Simulation summary

crystal  system  method  remark  thermodynamic transition level ε(+2/+1) relative to the 4H-SiC valence band maximum [eV]
C_i near SiO<sub>2</sub>/4H-SiC on the polar (0001) and (0001̄) faces (model 3)  0.6 Å into the amorphous SiO2 from interface 2, the C face, (000-1), of 4H-SiC against SiO2, bonded to 1 C + 1 O at charge +2, bonded to 1 C + 1 H + 2 Si at charge -2  r2SCAN meta-GGA  one site in one model; one charge is only metastable; includes a wider rearrangement of the stack; the defect moves or rebonds away from this site; not converged with the cell's size; the same calculation in HSE06 missed its lab check  -0.07